Computed values

Ga2InRbBr8 (P-3); r2SCAN+rVV10; m_e*: 0.49 m_0
CsRb3Cd2Pb2 (Pm); r2SCAN meta-GGA; m_e*: 0.47 m_0
CaSrGeS4 (P2_1/m); r2SCAN meta-GGA; m_e*: 0.90 m_0
VCaO2 (R-3m); r2SCAN+U; m_e*: 2.20 m_0
PuAuTlTe3 (Cmcm); r2SCAN+rVV10; m_e*: 11.00 m_0
MoAgFr2Cl6 (Fm-3m); r2SCAN+U+rVV10; m_e*: 0.53 m_0
Sr4P2Se (Fd-3m); r2SCAN+rVV10; m_e*: 0.43 m_0
PdZnSr2O5 (Cmc2_1); r2SCAN meta-GGA; m_e*: 1.20 m_0
Ni6OF11 (Amm2); r2SCAN+U; m_e*: 6.70 m_0
AlY3O6 (R-3); r2SCAN meta-GGA; m_e*: 1.70 m_0
VBr3 (C2/c); r2SCAN+U+rVV10; m_e*: 43.00 m_0
K2CoCl2F4 (C2/m); r2SCAN+U; m_e*: 4.30 m_0
K2CsBS3 (Pmmn); r2SCAN+rVV10; m_e*: 0.52 m_0
CaBi3O13P3 (P2_1/m); r2SCAN meta-GGA; m_e*: 1.70 m_0
AgLiKBr3 (P2_1/m); r2SCAN+rVV10; m_e*: 0.45 m_0
TbHICl (R3m); r2SCAN+rVV10; m_e*: 1.30 m_0
In2CdGeN4 (I-42m); r2SCAN meta-GGA; m_e*: 0.08 m_0
U3BiTl2O12 (R-3m); r2SCAN meta-GGA; m_e*: 5.40 m_0
USrNa2Te4 (I-4m2); r2SCAN+rVV10; m_e*: 4.70 m_0
Sc2WO6 (P42/mnm); r2SCAN meta-GGA; m_e*: 2.40 m_0
PtSO4 (C2/c); r2SCAN meta-GGA; m_e*: 3.30 m_0
Tl2LiNaI4 (P2/m); r2SCAN+rVV10; m_e*: 0.43 m_0
LaBa2TlF8 (I-4m2); r2SCAN meta-GGA; m_e*: 1.80 m_0
NaLiZnH4 (Cmcm); r2SCAN meta-GGA; m_e*: 0.63 m_0